{"compound": "Zn2GaAlIn2O8", "space_group": "R3m, #160", "method": "HSE06 hybrid DFT", "remark": "doubtful: it includes the strain energy of another functional's geometry", "ΔH_mix relative to InGaZnO4 (R3m) and InAlZnO4 (R3m) [meV per atom]": 1.682}